Simulation summary

Calculations on Zn_Si in 4H-carborundum (4H, Si(h) site, q = -2) with HSE06 (partly with r2SCAN force constants) + T-matrix (remark: not checked against measurements; the defect's scattering is probably a little low; a weak resonance can come from the cell's size; from a small supercell, whose images affect the defect strongly) yield a phonon frequency at the scattering resonance of 5.4 THz.